r2SCAN molecular dynamics run on a-SiO₂ with F (reconstructed), one impact of a neutral 25 eV Ar atom, incident along the normal, aimed at a point 0.1 Å from the highest Si atom, on a line that passes 0.89 Å from F 0.8 Å above the top and 0.10 Å from Si 0.4 Å below the top, slab at 0 K (remark: one trajectory, not a mean; a learned potential made the glass) finished: max. Ar depth relative to the highest host atom (positive below, negative above) = -0.96 angstrom, projectile–F d_min over the whole run = 1.67 angstrom, projectile–O d_min over the whole run = 1.95 angstrom, projectile–Si d_min over the whole run = 1.80 angstrom, maximum O recoil energy in the slab = 3.78 eV, maximum Si recoil energy in the slab = 1.47 eV